Formula & Case & Functional & Remark & Result \\
\hline
P substituting for Si at the coincidence interface of Si-terminated CoSi2(111) with Ru(0001) & substituting for Si 2.5 Å from the interface plane, one solute atom per 0.86 nm², matched at 7:13 surface cells, rotated by 5.2°, Ru strained by 2% and 2% & DFT (r2SCAN) & not checked against measurements; an idealized interface, with no sites tried inside the Ru & segregation energy from substitutional solution in the CoSi$_2$ bulk (negative when the solute is bound) 0.11 eV \\
Cl substituting for Co at the Σ9 (221)[1-10] symmetric tilt grain boundary in fluorite CoSi2 & substitutional at a Co site 1.4 Å from the GB plane, one solute per 1.27 nm² & DFT (r2SCAN) & not checked against measurements & segregation energy from substitutional solution in the CoSi$_2$ bulk (negative when the solute is bound) 0.33 eV \\
S substituting for Co at the coincidence interface of Si-terminated CoSi2(111) with Ta-terminated WC-type TaN(0001) & one solute atom per 0.86 nm², matched at 7:12 surface cells, rotated by 10.9°, TaN strained by -2.2% and -2.2% & DFT (PBEsol) & not checked against measurements; an idealized interface, with no sites tried inside the TaN & segregation energy at the most stable site, relative to a substitutional site in bulk CoSi$_2$ (negative = favorable segregation) -0.29 eV \\
Ti substituting for Si at the coincidence interface of Si-terminated CoSi2(111) with β-Si3N4(0001) & substituting on the most compressed Si site, one solute atom per 0.49 nm², matched at 4:1 surface cells, rotated by 0°, Si3N4 strained by -1.2% and -1.2% & DFT (r2SCAN) & not checked against measurements; an idealized interface, with no sites tried inside the Si3N4 & segregation energy from substitutional solution in the CoSi$_2$ bulk (negative when the solute is bound) 0.26 eV \\